When a lithium interstitial (Li(i)) in C in Fd-3m (1×10²⁰ cm⁻³ of defects in the +1 charge state, neglecting phonon-carrier scattering) is calculated with PBEsol (partly with r2SCAN force constants) + T-matrix and Boltzmann transport (remark: the same calculation in r2SCAN missed its lab check on dopants that give free carriers; from a small supercell, whose images affect the defect strongly), the mean phonon-defect scattering rate (4 THz) is 0.051 ns⁻¹, the mean phonon-defect scattering rate (6 THz) is 0.27 ns⁻¹, the mean phonon-defect scattering rate (8 THz) is 0.91 ns⁻¹, the mean phonon-defect scattering rate (12 THz) is 6.0 ns⁻¹, the mean phonon-defect scattering rate (16 THz) is 29 ns⁻¹ and the mean phonon-defect scattering rate (24 THz) is 87 ns⁻¹.
When an isolated 0.84 nm thick (110) slab of RuAl in Pm-3m (4 atomic layers thick, [001] transport at 300 K, states projected onto atom-centered spheres) is calculated with r²SCAN (remark: magnetic here, unlike the bulk, perhaps spuriously; functionals differ widely on its moments), the share of the ballistic conductance (layer 1 from the top, Al/Ru) is 26.2 % and the share of the ballistic conductance (layer 2 from the top, Al/Ru) is 23.8 %.
We ran HSE06 ΔSCF on r2SCAN geometries on an O atom (neighbours Zn at 1.93 Å (which has 4 O), Zn at 1.99 Å (4 O), In at 2.10 Å (6 O), In at 2.24 Å (6 O)) in indium zinc oxide (amorphous, 1 In per 1 Zn) (no defects, quench #4) (remark: not checked against measurements; a learned potential made the glass) and found that its core-level O 1s binding-energy shift (relative to its element's mean in the defect-free film) is 0.49 eV.
When Mo in Im-3m (in compression along [100], other stresses relaxed) is calculated with r²SCAN, the volume change (at 10.5% compressive strain) is -3.8 % and the volume change (at 12% compressive strain) is -3.4 %.
When gaseous GeMeEt (name: ethyl(methyl)germanium) is calculated with ωB97M-V without VV10//ωB97X-D3(BJ) (remark: not checked against measurements), the mean static electronic polarizability is 11.3 Å³.
We ran HSE06 on a lithium interstitial (Li(i)) in bixbyite La2O3 (atoms exchanged with reservoirs of the pure elements) (remark: a lower state may be missing; not checked against measurements) and found that its formation energy with Fermi level in mid gap is -1.15 eV, its most stable charge with Fermi level in mid gap is 1 e, its formation energy with Fermi level at valence band top (charge +1) is -3.62 eV and its formation energy with Fermi level at valence band top (charge 0) is 0.80 eV.
When the reaction MoCl5 → MoCl4* + Cl* at a full inhibitor layer of aniline (bound by aniline → C6H6N* + H*; 4.5 per nm²), less one molecule per cell, on bare C54-TiSi2(001) slab (simulation cell cross-section 1.57 nm²) is calculated with r2SCAN+rVV10 (remark: not checked against measurements; the inhibitors move aside, over an unknown barrier; the slab has a lower form), the reaction energy (from the separated reactants to the adsorbed products) is -2.57 eV.
When a germanium-for-magnesium substitution (Ge(Mg)) in MgO in Fm-3m (charge state 0, 1×10²⁰ defects per cm³) is calculated with r2SCAN + T-matrix and Boltzmann transport (remark: this method missed its lab check), the lattice thermal conductivity at 300 K (with only the defect's mass change) is 45.3 W/(m K) and the lattice thermal conductivity at 300 K (with only the defect's force-constant change) is 45.5 W/(m K).
When an O vacancy near the interface of amorphous Al2O3 on bixbyite In2O3(001) (1.1 Å into the amorphous Al2O3 from interface 2, total charge +1, reaction: H in the O vacancy → the vacancy + H on a nearby anion) is calculated with r2SCAN + harmonic transition-state theory (remark: one path at one site in one model; an end point may not be fully relaxed; more than one step, with one saddle converged; the products have a lower arrangement; only H's modes are counted, with one too many at the saddle; no tunnelling; not checked against measurements), the kinetic isotope effect on the reverse rate, hydrogen over deuterium (at 125 °C) is 1.1 and the kinetic isotope effect on the reverse rate, hydrogen over deuterium (at 400 °C) is 1.1.
When a cadmium-for-carbon substitution (Cd(C)) in 3C-SiC in F-43m (q = +1, S = 3/2, without phonon–carrier scattering, n_def = 1×10²⁰ cm⁻³) is calculated with PBEsol (partly with r2SCAN force constants) + T-matrix and Boltzmann transport (remark: the same calculation in r2SCAN missed its lab check on dopants that give free carriers; the defect's scattering is probably a little low; leaves out scattering by the defect's spin or reorientation; may not be converged in the phonon mesh; from a small supercell, whose images affect the defect strongly), the reduction of the lattice thermal conductivity at 300 K is 66 % and the added thermal resistivity at 300 K is 4.0 m K/kW.
When the reaction Co(NH3)* + 2 Cl* → Co vacancy + CoCl2(NH3)(g) at a top Co atom (originally bonded to 5 Cl) on CoCl2(10-14) (1.49 nm² cell) is calculated with HSE06-D3(BJ)//r2SCAN+rVV10 (remark: not checked against measurements), the desorption energy of the etch product is 2.90 eV.
When (Zn, Si) co-doped layered hexagonal Al0.75Sc0.25N with 2.08% Zn and 2.08% Si on the cation sites, layers held flat (stress-free, Al34Sc12SiZnN48 SQS supercell, one configuration) is calculated with r2SCAN+rVV10 (remark: not checked against measurements), the lattice constant a is 3.393 Å and the lattice constant c is 4.251 Å.